Computed values

DFT (PBE) run on SnWO5 (Pmn21, no. 31), ε_[100] = +1.5%, uniaxial finished: V/N = 14.6 A^3/atom
DFT (PBE) run on TiMoCr2 (Fm-3m, no. 225) finished: frequency of the lowest Γ-point optical mode (negative values denote imaginary frequencies) = 233.4 cm^-1
DFT (PBE) run on RbTcO4 (I41/a, no. 88), under 3 GPa pressure (remark: doubtful) finished: harmonic mean of the directional hole effective masses = 5.597 m0
DFT (r2SCAN) run on Ga2AlBN4 (Pm) finished: harmonic mean of the directional hole effective masses = 0.617 m0
DFT (PBEsol) run on TeSO6 (R-3, no. 148), under 4.5 GPa pressure finished: volume change = -3.113 %
DFT (PBEsol) run on TiVO4 (I-4m2, no. 119), (110)-plane biaxial strain: -1.2% finished: electronic density of states near the Fermi level (within about 0.2 eV) = 0.504 states/eV per atom, electron spin polarization in an energy window around EF = 87.49 %, largest local magnetic moment (spin contribution) = 0.698 μB, total energy per atom referenced to zero strain = 2.028 meV per atom, direction-averaged in-plane stress σip (positive for tension) = -2.525 GPa
DFT-LDA run on Cu2CdO4 (Fd-3m, no. 227) finished: net spin moment = 0.24 Bohr magnetons per atom
MACE-MPA-0 (machine-learned potential) run on ordered InP0.375As0.625 (Pm, no. 6), Pm site ordering, fraction of unlike pairs = 54% finished: formation energy per atom = -0.24 eV/atom